Calculated properties

Compound	Symmetry	Case	Method	Remark	MFP below which phonons contribute 50% of the lattice thermal conductivity [nm]
ZnInGaO<sub>4</sub>	R3m	Sc dopant on a Zn site (Sc<sub>Zn</sub>), ordered model, q = +1, n<sub>def</sub> = 1×10²⁰ cm⁻³, T = 300 K, BTE-RTA without phonon-carrier scattering	r2SCAN + T-matrix and Boltzmann transport	this method missed its lab check on dopants that give free carriers; the defect's scattering is probably a little low; the real, disordered material conducts heat much less well	170